Calculated properties

Q: What does DFT (r2SCAN) give for MgSn4 (space group I4/mmm)?
A: The σ_abs/V for a small spherical nanoparticle in water at λ = 400–700 nm is 11 μm²/μm³ and the σ_abs/V for a small spherical nanoparticle in water at λ = 700–1350 nm is 3.0 μm²/μm³.

Task: estimate the DFT (r2SCAN) result for Ca1 Ga1 Si1 (space group P-6m2, hexagonal).
Answer: σ_abs/V for a small spherical nanoparticle in water at λ = 400–700 nm 12 μm²/μm³ and σ_abs/V for a small spherical nanoparticle in water at λ = 700–1350 nm 11 μm²/μm³

Task: estimate the DFT (r2SCAN) result for Pt3 Sn1 Y4 (space group Pmm2, orthorhombic).
Answer: σ_abs/V for a small spherical nanoparticle in water at λ = 400–700 nm 19 μm²/μm³ and σ_abs/V for a small spherical nanoparticle in water at λ = 700–1350 nm 6.1 μm²/μm³

Task: estimate the r²SCAN+rVV10 result for Bi2 Ca1 Na2 Zn1 (space group Pmc21, orthorhombic).
Answer: σ_abs/V for a small spherical nanoparticle in water at λ = 400–700 nm 8.5 μm²/μm³ and σ_abs/V for a small spherical nanoparticle in water at λ = 700–1350 nm 1.5 μm²/μm³

Q: What does r²SCAN+rVV10 give for CoGa2Se4 (space group P-3m1)?
A: The σ_abs/V for a small spherical nanoparticle in water at λ = 400–700 nm is 7.2 μm²/μm³ and the σ_abs/V for a small spherical nanoparticle in water at λ = 700–1350 nm is 2.8 μm²/μm³.

Task: estimate the DFT (r2SCAN) result for La6Mg23S (space group Fm-3m).
Answer: σ_abs/V for a small spherical nanoparticle in water at λ = 400–700 nm 19 μm²/μm³ and σ_abs/V for a small spherical nanoparticle in water at λ = 700–1350 nm 3.6 μm²/μm³

Task: estimate the DFT (r2SCAN) result for CaLaIn4 (space group F-43m).
Answer: σ_abs/V for a small spherical nanoparticle in water at λ = 400–700 nm 14 μm²/μm³ and σ_abs/V for a small spherical nanoparticle in water at λ = 700–1350 nm 4.2 μm²/μm³

Q: What does DFT (r2SCAN) give for Ca2 Pd1 Pt4 Sb3 (space group P-4m2, tetragonal)?
A: The σ_abs/V for a small spherical nanoparticle in water at λ = 400–700 nm is 23 μm²/μm³ and the σ_abs/V for a small spherical nanoparticle in water at λ = 700–1350 nm is 8.2 μm²/μm³.